Computed values

According to r2SCAN + T-matrix and Boltzmann transport, Re on Si's site in 4H-SiC (P63mc) (4H polytype, hexagonal (h) Si site, charge +1, 2 unpaired electrons, no free-carrier scattering, 1e20 defects/cm³, averaged over directions) (remark: this method missed its lab check on dopants that give free carriers; the defect's scattering is probably a little low; leaves out scattering by the defect's spin or reorientation) has a reduction of the lattice thermal conductivity at 300 K of 69 % and an added thermal resistivity at 300 K of 5.1 m K/kW.